With hybrid DFT (HSE06), we obtain for LiGeBO4 [I-4] a computed energy band gap of 6.79 eV.

Calculations on LiCuPuS3 [P21/m] with DFT (r2SCAN) yield a Cu magnetic moment of -0.13 μ_B and a Pu magnetic moment of 4.18 μ_B.

With r2SCAN + spin-orbit coupling, we obtain for SrTiTeO6 [P-31c] an energy separation of the spin-split valence bands of 0.00 meV, a k-linear spin-splitting coefficient of the valence band of 0.00 eV Å, a conduction band spin-splitting energy of 0.00 meV and a spin-splitting strength α in the conduction band of 0.00 eV Å.

With DFT (r2SCAN), we obtain for ordered Sr0.5Ca0.5Mg0.5Zn0.5 [P4mm] a V_zz(Sr) of -1.51 ×10²¹ V/m², an EFG asymmetry parameter η at the Sr site of 0.00, a Sr NQCC (absolute value) of 11.1 MHz, a highest Sr NQR frequency of 1.85 MHz, a V_zz(Ca) of 0.76 ×10²¹ V/m² and an EFG asymmetry parameter η at the Ca site of 0.00.